Simulation summary

Compound	Space group	Functional	Remark	Mean electron effective mass [m_e]
Li2YScSe3S	Pm	EV93	doubtful	0.60
NbCoSi	F-43m	BEEF-vdW	-	0.22
RhLuH6	R-3m, rhombohedral	revTPSS	doubtful: the result may have an error that comes from the set-up or the analysis	0.52
CsGeP	P3m1, trigonal	LDA (VWN)	doubtful	0.28
Sc2MgO4	Imma, orthorhombic	r2SCAN	-	1.05
AuSr2P	R-3m, rhombohedral	PBEsol	-	0.21
Sb2S2Se	R-3m, rhombohedral	r²SCAN+rVV10	-	0.20
Na3HCl2	P-3m1, trigonal	LDA	-	0.39
CdZnMgSe2Te	P1, triclinic	PBEsol	-	0.11
SnGe2SeTe2	P3m1, trigonal	r²SCAN+rVV10	-	0.26
RbBaAs	P4/nmm	PBEsol	-	0.26
Hf2Se4I3Br	P1, triclinic	r²SCAN+D3(BJ)-ATM	-	0.75
CdLiKSe2	P3m1, trigonal	r2SCAN	-	0.19
Bi2Sn2STe4	P-3m1, trigonal	LAK	-	0.15
Y2S2BrI	Pmm2	rVV10	-	0.72
Mg2GeSiN4	I-4, tetragonal	PBEsol+U	-	0.36